Calculated properties

LDA gives trigonal VTaCSe$_{2}$ [#156] (remark: doubtful: it includes the strain energy of another functional's geometry) an E$_{f}$ of -0.77 eV per atom. r2SCAN predicts that trigonal FeAg$_{2}$Cu$_{3}$Sn$_{6}$ [#156] has a volume per atom of 20.2 Å^3/atom.